crystal, theory, remark, specific resistance [fΩ m²], mean electron reflection probability [%], Landauer conductance per area [×10¹⁵ S/m²]
"hcp Hf bicrystal boundary of symmetric tilt type, GB plane (22-41), tilt axis [1-100]", r²SCAN + Landauer transport, this method missed its lab check; may depend on the cell's size, 1.11, 36.6, 0.3285